Within hybrid DFT (HSE06), a F interstitial in cubic Sr₂NF [Fd3̄m] (remark: further charges may be stable) is found to have an acceptor ionization energy (0/−1) of 0.45 eV and a (0/−1) CTL below the CBM of 2.00 eV.
The (112) surface of AgCu2PS4 [I-42m] (ending in S over AgCu2P and, on the other side, ending in 2 S over S) was studied in DFT (r2SCAN), where its average surface energy equals 0.37 J/m2 and its isotropic part of the mean tensile surface stress equals 0.2 N/m.
Within PBE0, an interstitial O atom complexed with a vacant Si site in beta-Si₃N₄ (remark: v_Si–O_i(-1) can rearrange into a lower defect; v_Si–O_i(-2) can rearrange into a lower defect; v_Si–O_i can rearrange into a lower defect) is found to have a (−1/−2) CTL above the VBM of 2.85 eV.
Within r2SCAN with HSE06 band edges, Mg substituting for Ga in cubic Ga₄AsP₃ [P4̄3m] (at the chemical potential limit most favorable to the defect) is found to have a formation energy (charge 0, Fermi level at VBM) of 1.38 eV and a formation energy (charge -1, Fermi level at VBM) of 1.43 eV.
an orthorhombic BaCu₂O₃(111) slab [Cmmm] (outermost layer O, subsurface Cu) was studied in DFT (r2SCAN), where its γ_surf equals 0.7 J/m2.
Li on Ga's site next to P on N's site in wurtzite GaN [P63mc] was studied in hybrid DFT (HSE06) (remark: Li_Ga–P_N can rearrange into a lower defect), where its E_bind (positive = bound) for Fermi energy at mid-gap equals 0.61 eV, its E_bind (positive = bound) for Fermi energy at the conduction band edge equals 0.27 eV and its E_bind (positive = bound) for neutral pair from neutral constituents equals 1.67 eV.
A random alloy of BaSrIn2O5 [Ima2] was studied in hybrid DFT (HSE06), where its calculated energy band gap equals 2.3 eV.
Li substituting for Sr in monoclinic Sr₂BiScO₆ [P2₁/c] was studied in hybrid DFT (HSE06), where its (+2/+1) CTL above the VBM equals 0.73 eV, its (+2/+1) CTL below the CBM equals 2.98 eV, its (+1/−1) CTL above the VBM equals 1.00 eV and its (+1/−1) CTL below the CBM equals 2.71 eV.
Within r2SCAN with HSE06 band edges, N substituting for S in rhombohedral Au₃SbS₃ [R3c] is found to have a zero-phonon energy for electron capture at a centre of charge 0 of 1.19 eV, a relaxation energy for electron capture in charge state 0 of 0.21 eV, an average vibrational quantum for electron capture by a centre of charge 0 of 44 meV, a classical barrier for electron capture by multiphonon emission at a center of charge 0 of 1.13 eV, a PL band maximum ħω_max for radiative capture of a CBM electron in charge state 0 of 0.98 eV and an emission bandwidth at 300 K for electron capture by a center of charge 0 of 0.27 eV.
Within r2SCAN+rVV10 with HSE06 band edges, Sb on Sn's site in chalcopyrite CdSnAs2 [I-42d] is found to have a (+1/0) CTL above the VBM of 0.27 eV and a donor ionization energy (+1/0) of 0.00 eV.
Within hybrid DFT (HSE06), Co substituting for In in cubic Ca₃In₂Si₃O₁₂ [Ia3̄d] (remark: further charges may be stable) is found to have a (+1/0) CTL above the VBM of 0.47 eV, a donor ionization energy (+1/0) of 5.19 eV, an acceptor ionization energy (0/−1) of 2.39 eV and a (0/−1) CTL below the CBM of 3.28 eV.
A dilute P solute in α-Ta5Si3 [I4/mcm] was studied in DFT (r2SCAN) (remark: it replaces Si; with a chemical potential of -1.54 eV for the replaced atom), where its E_sol relative to the pure solute element equals -1.74 eV.
Within r2SCAN with HSE06 band edges, an interstitial H atom in zircon-type LuVO₄ is found to have a number of singly occupied orbitals in the +1 charge state of 0.00 and a number of singly occupied orbitals in the 0 charge state of 1.
Within DFT (r2SCAN), a triclinic La₅Gd₃O₁₂(010) slab [P1] (outermost layer GdO₃, subsurface La and, on the other side, outermost layer Gd, subsurface 2 O) is found to have an average surface energy of 1.00 J/m2, an occupied surface-state level above the bulk VBM of 0.29 eV, an energy of the lowest unoccupied surface state below the CBM of 0.62 eV and an isotropic part of the mean tensile surface stress of 0.4 N/m.
Within r2SCAN+rVV10, cubic In₃AlAs₄ [P4̄3m] is found to have a nearest-neighbour Al–As distance of 2.47 angstrom and a nearest-neighbour In–As distance of 2.63 angstrom.
a triclinic Tl₄Ta₂S₁₁(001) slab [P1̄] (outermost layer S, subsurface Tl) was studied in r2SCAN+rVV10, where its calculated Eg,surf equals 1.59 eV.